{"compound": "Co9Cu(010) surface", "space_group": "Amm2", "system": "12.5 Å film", "method": "PBE", "magnetic moment per atom [Bohr magnetons per atom]": 1.52}
{"compound": "CsAlS2", "space_group": "Fd-3m", "method": "PBE", "VRH Poisson's ratio": 0.348, "polycrystalline longitudinal sound velocity [km/s]": 4.423, "transverse sound velocity v_t of the polycrystalline aggregate [km/s]": 2.136, "Θ_D (elastic) [K]": 222.4}